Simulation summary

formula	system	method	shortest bond between an Ir atom of the adsorbate and an Ir atom of the surface [Å]	closest C(ads)–Ir(surf) contact [Å]	d$_{max}$(Ir-C) within the adsorbate [Å]	r$_{max}$(C–C), adsorbate-internal bonds [Å]
Ir(cod)Cp adsorbed on Ir(211) precovered with 5.5 H per nm²	1.82 nm² cell, cod: 1,5-cyclooctadiene	rev-vdW-DF2	2.64	2.12	2.22	1.55